{"compound": "stack of α-In2Se3-type Ga2Se3 (fourfold side down), α-In2Se3-type Ga2Se3 (fourfold side down) and α-In2Se3-type Ga2Se3 (fourfold side up) (bottom to top) in AbBcA BaAcB AcBbA stacking", "system": "sites lettered from the bottom, anions in capitals", "method": "DFT (LDA)", "remark": "not checked against measurements; rough, as the gap is nearly or fully closed", "potential step ΔV (upper minus lower vacuum) [mV]": -886.8, "2D sheet polarization normal to the plane (positive toward the top) [pC/m]": -7.852}